Simulation summary

r2SCAN+rVV10 run on α-cristobalite SiO2(101) surface with 4.9 single silanol groups/nm², reaction O-H* + Sn(iPr)(NMe2)3 → O-Sn(iPr)(NMe2)2* + HNMe2 (first ligand exchange), 1.63 nm² supercell finished: highest occupied level of the slab relative to the vacuum level before the reaction = -8.31 eV, lowest unoccupied orbital energy of the unreacted slab on the vacuum scale = -1.60 eV